First-principles data

r²SCAN + spin-orbit coupling gives electrons as charge carriers in Cu2MgRh4S8 [R-3m, No. 166] (remark: The undoped crystal's own electrons and holes change the coefficient by 10 μV/K or more up to 10¹⁸ per cm³ at 300 K, up to 10¹⁹ at 600 K and up to 10²⁰ at 900 K, and the second set's often at heavier doping and lower temperature too. Those values hang on the gap, and on giving electrons and holes the same relaxation time. r2SCAN usually makes a gap too narrow. HSE06 gives these bands a gap of 0.98 eV) a 300 K Seebeck coefficient when doped to 1e+18 carriers per cubic centimeter of -517 μV K⁻¹, a 300 K Seebeck coefficient when doped to 1e+19 carriers per cubic centimeter of -337 μV K⁻¹, a 300 K Seebeck coefficient when doped to 1e+20 carriers per cubic centimeter of -155 μV K⁻¹ and a 300 K Seebeck coefficient when doped to 1e+21 carriers per cubic centimeter of -42 μV K⁻¹.

HSE06 + spin-orbit coupling predicts that electrons in C2H5KN3O4PS [P-1] has a 300 K Seebeck coefficient when doped to 1e+18 carriers per cubic centimeter of -680 μV K⁻¹, a 300 K Seebeck coefficient when doped to 1e+19 carriers per cubic centimeter of -482 μV K⁻¹, a 300 K Seebeck coefficient when doped to 1e+20 carriers per cubic centimeter of -285 μV K⁻¹ and a 300 K Seebeck coefficient when doped to 1e+21 carriers per cubic centimeter of -97 μV K⁻¹.

HSE06 + spin-orbit coupling predicts that p-type transport in CaAu2GeSe4 [I222, No. 23] has a 300 K Seebeck coefficient when doped to 1e+18 carriers per cubic centimeter of 438 μV K⁻¹, a 300 K Seebeck coefficient when doped to 1e+19 carriers per cubic centimeter of 244 μV K⁻¹, a 300 K Seebeck coefficient when doped to 1e+20 carriers per cubic centimeter of 83 μV K⁻¹ and a 300 K Seebeck coefficient when doped to 1e+21 carriers per cubic centimeter of 16 μV K⁻¹.

HSE06 + spin-orbit coupling gives electrons as charge carriers in ordered In1.5Ga0.5O3 [R-3, No. 148] a 300 K Seebeck coefficient when doped to 1e+18 carriers per cubic centimeter of -305 μV K⁻¹, a 300 K Seebeck coefficient when doped to 1e+19 carriers per cubic centimeter of -129 μV K⁻¹ and a 300 K Seebeck coefficient when doped to 1e+20 carriers per cubic centimeter of -33 μV K⁻¹.

HSE06 + spin-orbit coupling gives electrons in Ag2ZnSiSe4 [I-4] a 300 K Seebeck coefficient when doped to 1e+18 carriers per cubic centimeter of -255 μV K⁻¹, a 300 K Seebeck coefficient when doped to 1e+19 carriers per cubic centimeter of -94 μV K⁻¹ and a 300 K Seebeck coefficient when doped to 1e+20 carriers per cubic centimeter of -25 μV K⁻¹.

r²SCAN + spin-orbit coupling gives electrons as charge carriers in GeSb2Se4 [R3m, No. 160] (remark: The undoped crystal's own electrons and holes change the coefficient by 10 μV/K or more up to 10¹⁹ per cm³ at 300 K, up to 10²⁰ at 600 K and up to 10²⁰ at 900 K, and the second set's often at heavier doping and lower temperature too. Those values, of which some even have their sign reversed, hang on the gap, and on giving electrons and holes the same relaxation time. r2SCAN usually makes a gap too narrow. HSE06 gives these bands a gap of 0.08 eV) a 300 K Seebeck coefficient when doped to 1e+18 carriers per cubic centimeter of 10 μV K⁻¹, a 300 K Seebeck coefficient when doped to 1e+19 carriers per cubic centimeter of -86 μV K⁻¹, a 300 K Seebeck coefficient when doped to 1e+20 carriers per cubic centimeter of -74 μV K⁻¹ and a 300 K Seebeck coefficient when doped to 1e+21 carriers per cubic centimeter of -35 μV K⁻¹.

HSE06 + spin-orbit coupling gives electrons as charge carriers in Rb2NaRhF6 [Fm-3m, No. 225] a 300 K Seebeck coefficient when doped to 1e+18 carriers per cubic centimeter of -677 μV K⁻¹, a 300 K Seebeck coefficient when doped to 1e+19 carriers per cubic centimeter of -478 μV K⁻¹, a 300 K Seebeck coefficient when doped to 1e+20 carriers per cubic centimeter of -284 μV K⁻¹ and a 300 K Seebeck coefficient when doped to 1e+21 carriers per cubic centimeter of -112 μV K⁻¹.

r²SCAN + spin-orbit coupling predicts that electrons in Ge(TeO3)2 [P21/c] has a 300 K Seebeck coefficient when doped to 1e+18 carriers per cubic centimeter of -689 μV K⁻¹, a 300 K Seebeck coefficient when doped to 1e+19 carriers per cubic centimeter of -491 μV K⁻¹, a 300 K Seebeck coefficient when doped to 1e+20 carriers per cubic centimeter of -297 μV K⁻¹ and a 300 K Seebeck coefficient when doped to 1e+21 carriers per cubic centimeter of -111 μV K⁻¹.

HSE06 + spin-orbit coupling predicts that electrons as charge carriers in In2AlAs3 [I-4m2, No. 119] has a 300 K Seebeck coefficient when doped to 1e+18 carriers per cubic centimeter of -166 μV K⁻¹ and a 300 K Seebeck coefficient when doped to 1e+19 carriers per cubic centimeter of -50 μV K⁻¹.

HSE06 + spin-orbit coupling predicts that electrons in Ca2AlF7 [Pnma] has a 300 K Seebeck coefficient when doped to 1e+18 carriers per cubic centimeter of -425 μV K⁻¹, a 300 K Seebeck coefficient when doped to 1e+19 carriers per cubic centimeter of -232 μV K⁻¹ and a 300 K Seebeck coefficient when doped to 1e+20 carriers per cubic centimeter of -78 μV K⁻¹.

HSE06 + spin-orbit coupling gives p-type transport in Sr2Ca(BO3)2 [C2/m, No. 12] a 300 K Seebeck coefficient when doped to 1e+18 carriers per cubic centimeter of 640 μV K⁻¹, a 300 K Seebeck coefficient when doped to 1e+19 carriers per cubic centimeter of 442 μV K⁻¹, a 300 K Seebeck coefficient when doped to 1e+20 carriers per cubic centimeter of 244 μV K⁻¹ and a 300 K Seebeck coefficient when doped to 1e+21 carriers per cubic centimeter of 73 μV K⁻¹.

r²SCAN + spin-orbit coupling gives p-type transport in AgF (silver fluoride) [P6_3/mmc, No. 194] (remark: The undoped crystal's own electrons and holes change the coefficient by 10 μV/K or more up to 10¹⁹ per cm³ at 300 K, up to 10²⁰ at 600 K and up to 10²¹ at 900 K, and the second set's often at heavier doping and lower temperature too. Those values, of which some even have their sign reversed, hang on the gap, and on giving electrons and holes the same relaxation time. r2SCAN usually makes a gap too narrow. HSE06 gives these bands a gap of 1.43 eV) a 300 K Seebeck coefficient when doped to 1e+18 carriers per cubic centimeter of -133 μV K⁻¹, a 300 K Seebeck coefficient when doped to 1e+19 carriers per cubic centimeter of 241 μV K⁻¹, a 300 K Seebeck coefficient when doped to 1e+20 carriers per cubic centimeter of 360 μV K⁻¹ and a 300 K Seebeck coefficient when doped to 1e+21 carriers per cubic centimeter of 182 μV K⁻¹.

HSE06 + spin-orbit coupling gives electrons as charge carriers in BiRuTe [P2_1/c, No. 14] a 300 K Seebeck coefficient when doped to 1e+18 carriers per cubic centimeter of -489 μV K⁻¹, a 300 K Seebeck coefficient when doped to 1e+19 carriers per cubic centimeter of -293 μV K⁻¹, a 300 K Seebeck coefficient when doped to 1e+20 carriers per cubic centimeter of -130 μV K⁻¹ and a 300 K Seebeck coefficient when doped to 1e+21 carriers per cubic centimeter of -82 μV K⁻¹.

r²SCAN + spin-orbit coupling predicts that holes in ScAl7N8 [Cm] has a 300 K Seebeck coefficient when doped to 1e+18 carriers per cubic centimeter of 734 μV K⁻¹, a 300 K Seebeck coefficient when doped to 1e+19 carriers per cubic centimeter of 536 μV K⁻¹, a 300 K Seebeck coefficient when doped to 1e+20 carriers per cubic centimeter of 340 μV K⁻¹ and a 300 K Seebeck coefficient when doped to 1e+21 carriers per cubic centimeter of 153 μV K⁻¹.

r²SCAN + spin-orbit coupling gives electrons in Ba3AsN [C2/m] a 300 K Seebeck coefficient when doped to 1e+18 carriers per cubic centimeter of -441 μV K⁻¹, a 300 K Seebeck coefficient when doped to 1e+19 carriers per cubic centimeter of -254 μV K⁻¹, a 300 K Seebeck coefficient when doped to 1e+20 carriers per cubic centimeter of -120 μV K⁻¹ and a 300 K Seebeck coefficient when doped to 1e+21 carriers per cubic centimeter of -44 μV K⁻¹.

r²SCAN + spin-orbit coupling gives p-type transport in Dion–Jacobson RbNdTa2O7 [P4/mmm, No. 123] a 300 K Seebeck coefficient when doped to 1e+18 carriers per cubic centimeter of 687 μV K⁻¹, a 300 K Seebeck coefficient when doped to 1e+19 carriers per cubic centimeter of 489 μV K⁻¹, a 300 K Seebeck coefficient when doped to 1e+20 carriers per cubic centimeter of 291 μV K⁻¹ and a 300 K Seebeck coefficient when doped to 1e+21 carriers per cubic centimeter of 112 μV K⁻¹.